{"compound": "half-Heusler ScPdSb", "system": "neutral scandium monovacancy, relative to the pure elements, supercell of 24 atoms", "method": "r2SCAN", "remark": "doubtful", "formation energy [eV]": 3.9}
{"compound": "tetragonal ordered Mg₀.₅Cd₀.₅F₂", "space_group": "P4/mmm, #123", "system": "neutral magnesium-on-cadmium antisite defect, relative to the pure elements, supercell of 24 atoms", "method": "WC", "remark": "doubtful: it includes the strain energy of another functional's geometry", "formation energy [eV]": -3.7}